{"compound": "α-As2Te3", "system": "Ag_As, on the 4i site with 6 Te neighbours at a mean 2.87 Å", "method": "r2SCAN+rVV10", "remark": "this charge state isn't settled", "QTAIM charge of the Ag atom with the defect in the 0 charge state [e]": 0.16, "QTAIM charge of the Ag atom with the defect in the -1 charge state [e]": 0.14, "QTAIM charge of the Ag atom with the defect in the -2 charge state [e]": 0.14}